Calculated properties

At the TASK level, cubic Sr2UCdO6 [Fm-3m, no. 225] shows a theoretical smallest direct gap of 2.179 eV.